Within r2SCAN, the H_{i}-V_{O} associate in monoclinic zirconium oxide (charge 0, at a 3-fold site of O, C1 symmetry, atom: the defect's H, with 3 Zr and 2 O as neighbours) (remark: the H fills the vacancy) is found to have an Einstein frequency along the stiffest axis (all other atoms fixed) of 1377 1/cm, a second-highest vibrational wavenumber from the single-atom partial Hessian (all other atoms frozen) of 1088 1/cm and a lowest principal Einstein frequency of the atom with the rest of the lattice held fixed of 598 1/cm.
Within r²SCAN+rVV10//rev-vdW-DF2, atomic Si adsorbed on Si-terminated IrSi(011) (axes b < a < c) (remark: the same calculation in rev-vdW-DF2 missed its lab check) is found to have a formation energy referenced to gas-phase SiH4 and H2 of -0.67 eV.
The point defect Sb_{C} in diamond (carbon) (charge +1, atom: C with 3 C at 1.51 Å and 1 Sb at 1.87 Å, 1.9 Å from the defect) was studied in HSE06 ΔSCF on r²SCAN geometries (remark: such values missed their lab check), where its C 1s core-level shift relative to the perfect crystal equals 0.18 eV.
wurtzite AlN with Ca on 16.7% of the cation sites and Si on 16.7% of the cation sites (stress-free, one quasi-random Al32Ca8Si8N48 cell, uniform polarization reversal through the layered hexagonal structure) was studied in HSE06 on r²SCAN+rVV10 geometries (remark: not checked against measurements), where its polarization reversal barrier equals 318.8 meV per formula unit.
an isolated Mn⁰–As⁰ atom pair (lowest-energy state found, μ > 0 for As(δ+) polarity) was studied in scalar-relativistic r²SCAN, where its dipole moment function μ(R) at R = 0.6 Å equals 0.84 D, its dipole moment function μ(R) at R = 0.7 Å equals 1.74 D, its dipole moment function μ(R) at R = 0.8 Å equals 0.87 D, its dipole moment function μ(R) at R = 0.9 Å equals 0.70 D, its dipole moment function μ(R) at R = 1 Å equals -0.31 D and its dipole moment function μ(R) at R = 1.1 Å equals 0.00 D.
The etch step (*Ge)3GeCl + Cl(g) → (*Ge)2GeCl2 + *Ge• (Cl• breaking the Ge-Ge back bond) on Ge(111) capped by a monolayer of Cl, one on each topmost Ge (cell area 1.25 nm²) was studied in rev-vdW-DF2//r²SCAN+rVV10 (remark: not checked against measurements; without the halogen atom's spin-orbit coupling), where its reactant adsorption energy before reaction (negative means binding) equals -0.40 eV.
The point defect In_{Al} in Al7BN8 (space group Cm) (chemically ordered alloy, 4b site, 4 N neighbors, mean bond length 1.90 Å) was studied in r²SCAN with HSE06 band edges (remark: the carriers may be the host's own; a charge may not be stable; such peaks were too low in GaN), where its luminescence band maximum for radiative capture of a hole by the defect with charge -1 equals 3.60 eV.
Within rev-vdW-DF2//r²SCAN+rVV10, the reaction Si-H* + MoOF4 → Si-(MoOF4·H)* on H-terminated Si(100)-(2×1), one H per surface dimer atom (supercell area of 1.18 nm²) (remark: r2SCAN+rVV10 missed its lab check on barriers) is found to have an apparent activation energy relative to the separated reactants of 0.64 eV.
Within RPBE//r²SCAN+rVV10, the reaction O-H* + SiH(NMe2)3 → O-SiH(NMe2)2* + HNMe2 (first ligand exchange) on hydroxylated α-Al2O3(0001) with 15.3 bridging OH/nm² (surface supercell of 1.37 nm²) (remark: r2SCAN+rVV10 missed its lab check on barriers) is found to have a TS energy vs. separated reactants of 2.51 eV and a barrier for the back reaction of the adsorbed products of 1.77 eV.
Within r²SCAN+rVV10, a short-circuited SrRuO3/PbTiO3/SrRuO3 (001) capacitor with a tetragonal P4mm film and SrO-terminated electrodes (17 cation planes thick, ending in TiO2, cubic perovskite SrRuO3 strained to fit the film, abrupt single-domain model, with Al in place of all the outermost cations at its top interface, polarized toward the top interface, planes counted from the interface that the polarization points away from) (remark: not checked against measurements) is found to have a layer-averaged cation Bader charge (cation layer 1) of 2.29 e, a layer-averaged cation Bader charge (cation layer 2) of 1.43 e, a layer-averaged cation Bader charge (cation layer 3) of 2.30 e, a layer-averaged cation Bader charge (cation layer 4) of 1.43 e, a layer-averaged cation Bader charge (cation layer 5) of 2.30 e and a layer-averaged cation Bader charge (cation layer 6) of 1.43 e.
Within HSE06 ΔSCF on r²SCAN geometries, a Zn atom (neighbours O at 1.90, 1.93, 1.94 and 2.03 Å; nearest metal Zn at 2.90 Å; 2.32 Å from the defect) at interstitial H (charge +1; as a hydroxyl; nearest metals Zn at 2.3 Å, Zn at 2.6 Å, In at 2.6 Å, In at 2.6 Å and Ga at 2.8 Å) in amorphous 5:1:3 indium-gallium-zinc oxide (remark: not checked against measurements; a learned potential made the glass; without the cell's charged background, about 0.2 eV higher per unit of positive charge) is found to have a ΔBE(Zn 2p) relative to the Zn mean in the defect-free film of -0.20 eV.
An O atom (in C12H29HfO4; bonded to H, C and Hf; donating an H bond to O) of reacted Hf(OiPr)4 (turned into C12H29HfO4 (with H from the slab, on O)) on α-cristobalite SiO2(101) with 4.9 single silanols per nm² (coverage 0.61 per nm²) was studied in HSE06 ΔSCF on r²SCAN+rVV10 geometries (remark: its lab check passed, but had no case like this; other products may be lower), where its O 1s binding energy (referenced to the vacuum level of the adsorbate-free surface, calibrated to one measured line) equals 538.45 eV and its ΔBE(O 1s) vs. the substrate peak equals 0.50 eV.